| compound | symmetry | system | method | remark | result |
|---|---|---|---|---|---|
| As3PSc4 | Cmmm, no. 65 | +1.5% uniaxial deformation along [010] | optB88-vdW | - | density of electronic states g(E) within roughly 0.2 eV on either side of the Fermi level 0.128 states/eV per atom |
| Hg3NCl3 | Pm | - | PET-OMat-S (machine-learned potential) | - | lowest zone-center optical phonon frequency (negative if imaginary) 15.11 cm⁻¹ |
| HgMg2SSe2 | P3m1 | - | r2SCAN+D3(BJ)+SOC | - | atomic volume 25.6 Å^3/atom |
| As2Ba2O8Sr | R-3m, no. 166 | - | WC | - | orientationally averaged effective hole mass (harmonic average) 2.522 mₑ |
| Hf2Si6Ta | C222, no. 21 | - | r²SCAN | - | E_form -0.47 eV atom⁻¹ |
| Au3InPd2 | P-6m2, no. 187 | - | MS-PBEl | - | atomic volume 17.0 Å^3/atom |
| S4Se2Sn2Zr | Cm, no. 8 | biaxial ε_∥ = +1.5%, (010) plane | r2SCAN+D3(BJ) | - | strain-induced change in total energy 2.367 meV per atom; mean in-plane stress σ_∥ (positive = tensile) 1.004 GPa |
| GaInLi2Te4 | I-4, no. 82 | - | r²SCAN | - | average electron effective mass 0.27 mₑ |
| Co2VZn | P4/mmm, no. 123 | - | OFR2 | - | density of electronic states g(E) within roughly 0.2 eV on either side of the Fermi level 1.081 states/eV per atom; mean carrier speed at the Fermi energy 1.773 10⁵ m/s |
| Bi3InO | Pm-3m, no. 221 | - | LDA | - | atomic volume 23.9 Å^3/atom |
| GeHgK2Se4 | I-42m, no. 121 | - | r²SCAN | - | theoretical E_gap 1.84 eV |
| Cd6TeSe5 | Cm | - | LDA | doubtful: it includes the strain energy of another functional's geometry | ΔE_mix vs. R3m CdSe and R3m CdTe 8.755 meV per atom |